| formula | space group | case | functional | result |
|---|---|---|---|---|
| hexagonal AuCu(11-20) slab | #187 | 4.3 Å thick film | PBEsol+D3(BJ) | work function 4.66 eV |
| rhombohedral Li₆SbBi | #166 | Te on the Bi site, -0.5% (0001) biaxial strain ({111} of the parent cubic lattice), 1 out of 4 replaced | HSE06 | computed electronic gap between occupied and empty levels 0.000 eV |